[r2SCAN+rVV10] tetragonal Tl5Hg2I4Br5 (space group No. 140): mean onsite force constant of the thallium atoms = 22 N/m, mean onsite force constant of the mercury atoms = 67 N/m, mean onsite force constant of the iodine atoms = 47 N/m, mean onsite force constant of the bromine atoms = 39 N/m
[DFT-r2SCAN] orthorhombic calcium bismuth zinc oxide Ca2BiZnO5 (space group No. 36): mean onsite force constant of the calcium atoms = 119 N/m, mean onsite force constant of the bismuth atoms = 261 N/m, mean onsite force constant of the zinc atoms = 165 N/m, mean onsite force constant of the oxygen atoms = 125 N/m
[DFT-r2SCAN] UO2Cl2 (space group Pnma): mean onsite force constant of the uranium atoms = 670 N/m, mean onsite force constant of the oxygen atoms = 253 N/m, mean onsite force constant of the chlorine atoms = 74 N/m
[r2SCAN+rVV10] tetragonal cesium silver oxide CsAgO (space group No. 139): mean onsite force constant of the cesium atoms = 38 N/m, mean onsite force constant of the silver atoms = 163 N/m, mean onsite force constant of the oxygen atoms = 143 N/m